Calculated properties

AlGe2Se (P-3m1) | r2SCAN+rVV10 | E_form: -0.4 eV atom⁻¹
MoGaAl (P3_212) | r2SCAN+rVV10 | E_form: -0.1 eV atom⁻¹
HoSeCl (Pmmn) | rev-vdW-DF2 | mass density: 5.50 g/cc | decomposition energy ΔEd (compound minus competing phases): 9 meV atom⁻¹
In8Ge7O24(CO4) (Pm) | r²SCAN | net magnetic moment μ: 0.0 μB/atom
Hf4AsN4Te (Pmma) | r²SCAN | E_form: -1.6 eV atom⁻¹
rock-salt NaF (Fm-3m) | r2SCAN+rVV10 | E_form: -3.0 eV atom⁻¹; vs measured: formation enthalpy = -574 kJ/mol (298 K)
Ba8Hf3Sb4O24 (Cmmm) | r²SCAN | E_form: -2.9 eV atom⁻¹
Mn4GeSi3(10-11) surface (R3) | r²SCAN | surface formation energy: 1.6 J m⁻²
Cu3Ga (Fm-3m) | r²SCAN | E_form: -0.1 eV atom⁻¹
zircon-type yttrium chromate(V) | HSE06 | calculated band-gap energy: 2.2 eV
KCuSi10O21 (P2/c) | HSE06 | calculated direct band gap: 3.20 eV
LiZnBeAlS4 (Pc) | G0W0 with spin-orbit coupling | calculated band-gap energy: 5.2 eV
LiLaNi(10-10) surface (P-62m), NSP calculation | r²SCAN | E_vac − EF: 2.5 eV
Ta3V2BeSi3 (P63/mcm) | LDA | net magnetic moment μ: 0.0 μB/atom
Y12Bi3RhSe8 (C2/m) | r²SCAN | mass density: 6.47 g/cc | decomposition energy ΔEd (compound minus competing phases): 16 meV atom⁻¹ | E_coh per atom: 5.11 eV atom⁻¹ | density of states at the Fermi energy: 0.32 per eV per atom
LiGdCu8Sb6F48 (Fm-3m) | r²SCAN | average volume per atom: 16 Å^3/atom
Ta15VW16O87Se (R3m) | r2SCAN+rVV10 | E_form: -2.6 eV atom⁻¹
V2B2C (R-3m) | r²SCAN | E_form: -0.6 eV atom⁻¹
La2NbVO6 (P21/c) | r²SCAN | net magnetic moment μ: 0.2 μB/atom
IrBiSb (P21/c) | HSE06 | calculated band-gap energy: 0.3 eV
IrSb2(110) surface (Pa-3) | r2SCAN+rVV10 | surface formation energy: 1.3 J m⁻²
HoHfPt6 (P4/mmm) | r²SCAN (remark: 4f moments left out) | net magnetic moment μ: 0.0 μB/atom
Zr6GeSi (P-4) | r²SCAN | bulk elastic modulus: 116 GPa
Ni5Pt3O12 (R3c) | r²SCAN | average volume per atom: 10 Å^3/atom